Simulation summary

At the PBEsol level, PdAgS4 (P2/c) (remark: without LO-TO splitting) shows an ω_max(Γ) of 437 cm^-1.
At the MACE-MPA-0 (machine-learned potential) level, Y3Rh2Ag (P4/mmm) (remark: without LO-TO splitting) shows an ω_max(Γ) of 163 cm^-1.
According to PET-OMat-S (machine-learned potential), InGa2AsSb2 (Cm) (remark: without LO-TO splitting) has an ω_max(Γ) of 229 cm^-1.
At the rev-vdW-DF2 level, HfSHBr (R3m) (remark: without LO-TO splitting) shows an ω_max(Γ) of 1308 cm^-1.
At the PBEsol level, BaPtBi3 (Pmn21) (remark: without LO-TO splitting) shows an ω_max(Γ) of 143 cm^-1.
At the SevenNet-0 (machine-learned potential) level, Sr4Au2N (I4/mmm) (remark: without LO-TO splitting) shows an ω_max(Γ) of 260 cm^-1.
At the PBEsol level, GaAlBi2 (I-42d) (remark: without LO-TO splitting) shows an ω_max(Γ) of 282 cm^-1.
At the PET-OMat-S (machine-learned potential) level, Hf2Ni2Au (P4/mbm) (remark: without LO-TO splitting) shows an ω_max(Γ) of 258 cm^-1.
According to PET-MAD-S 1.6 (machine-learned potential), TiRu3Al2 (Cmmm) (remark: without LO-TO splitting) has an ω_max(Γ) of 336 cm^-1.
According to PBEsol, IrCoPtAl (P4mm) (remark: without LO-TO splitting) has an ω_max(Γ) of 345 cm^-1.
According to PET-OMAD-S (machine-learned potential), Na2Nb2Se3S (P3m1) (remark: without LO-TO splitting) has an ω_max(Γ) of 364 cm^-1.
According to PET-OMAD-S+D3(BJ) (machine-learned potential), LaHCl2 (R3m) (remark: without LO-TO splitting) has an ω_max(Γ) of 1234 cm^-1.
At the PBEsol level, BaInAlTe4 (P4/nbm) (remark: without LO-TO splitting) shows an ω_max(Γ) of 312 cm^-1.
According to SevenNet-l3i5 (machine-learned potential), Pb3SSe2 (C2/c) (remark: without LO-TO splitting) has an ω_max(Γ) of 171 cm^-1.
At the MACE-MPA-0 (machine-learned potential) level, Sc3Mn2PdGe3 (Amm2) (remark: not the ground state; without LO-TO splitting) shows an ω_max(Γ) of 246 cm^-1.
At the SevenNet-0 (machine-learned potential) level, HfZr2Ag (P4/mmm) (remark: doubtful: it relaxed to a cell whose proportions differ from the given one's by over 8%; without LO-TO splitting) shows an ω_max(Γ) of 149 cm^-1.
At the PET-MAD-S 1.6+D3(BJ) (machine-learned potential) level, ordered Cs0.8K0.2Au (P4/mmm) (remark: without LO-TO splitting) shows an ω_max(Γ) of 127 cm^-1.
According to MACE-MPA-0 (machine-learned potential), Pd2NiSn4 (R-3m) (remark: without LO-TO splitting) has an ω_max(Γ) of 200 cm^-1.
According to MACE-MPA-0 (machine-learned potential), WVO4 (P-421m) (remark: doubtful: it relaxed to a cell whose proportions differ from the given one's by over 8%; without LO-TO splitting) has an ω_max(Γ) of 710 cm^-1.
At the PET-OMat-S (machine-learned potential) level, KLiZnTe2 (I-4m2) (remark: without LO-TO splitting) shows an ω_max(Γ) of 322 cm^-1.
According to PET-OMat-S (machine-learned potential), CaRuCoSi2 (I-4m2) (remark: without LO-TO splitting) has an ω_max(Γ) of 421 cm^-1.
According to PBEsol, FrPbCO3F (P-6m2) (remark: without LO-TO splitting) has an ω_max(Γ) of 1409 cm^-1.
At the EAM (force field) level, Ag4Al5 (I4/mmm) (remark: without LO-TO splitting) shows an ω_max(Γ) of 254 cm^-1.
At the PET-OMat-S (machine-learned potential) level, LaIr2GeP (P4/nmm) (remark: without LO-TO splitting) shows an ω_max(Γ) of 405 cm^-1.